Computed values

Calculations on the IrO2/o-Hf0.5Zr0.5O2/IrO2 stack in short circuit ((001)-oriented Pca2_1 film, O-terminated (100) electrodes) (8 cation planes thick, ordered alloy, rutile IrO2 strained to fit the film, abrupt single-domain model, polarization counted from cubic fluorite, with 1 O removed for each outermost cation at its top interface, polarized away from the top interface) with LDA on r²SCAN+rVV10 geometries (remark: not checked against measurements; an electrode reconstructed) yield an out-of-plane E-field in the film (negative if depolarizing) of -4.9 MV/cm. With rev-vdW-DF2, we obtain for interstitial fluorine just below the aluminum-terminated (001) surface of θ-phase CuAl2 (1.4 F atoms/nm², most stable site up to 2.15 Å deep) (remark: this method missed its lab check on pure metals) a F absorption energy relative to gas-phase HF − ½ H2 (negative = exothermic) of -0.38 eV. With PBEsol on HSE06 geometries, we obtain for a substitutional B dopant paired with a substitutional O dopant in cubic carbon (Fd-3m) (charge 0, spin 1/2, about Cs symmetry, nucleus: C with 4 C at 1.48 to 1.55 Å, 1.48 Å from the atom with the most spin) an A_iso(¹³C) of -20.3 MHz, an axial component b of the carbon-13 hyperfine tensor (A∥ = a + 2b) of 1.22 MHz and a N↑ − N↓ in the atom's Voronoi cell of 0.004 electrons. Calculations on substitutional P on the In site near the interface of In0.5Ga0.5As grown pseudomorphically on InP(001) (1.0 Å into the InP from interface 1, at a site bonded to 2 As + 2 P) with DFT-HSE06 (remark: one site in one model) yield a net magnetic moment (spin only) in charge state +2 of 0.00 μ_B, a nearest-neighbor distance of the P atom, to P, charge state +2 of 2.252 Å and an IAO partial charge on P (charge state +2) of 0.39 e.